Simulation summary

Sc2PbHfO6 in Pmn21
functional: PBE
ρ_calc: 7.444 g/cm3
⟨d_NN⟩: 2.128 angstrom
a-axis length: 7.965 angstrom
unit cell dimension b: 5.819 angstrom
lattice constant c: 5.502 angstrom
avg. NN distance at the Hf site (6 neighbors): 2.134 angstrom

wurtzite MgS
functional: r2SCAN
ρ_calc: 2.073 g/cm3
⟨d_NN⟩: 2.446 angstrom
a-axis length: 4.021 angstrom
lattice constant c: 6.447 angstrom
avg. NN distance at the S site (4 neighbors): 2.448 angstrom
observed: MgS (cubic, Fm-3m): density = 2.68 g/cm³ (theoretical density)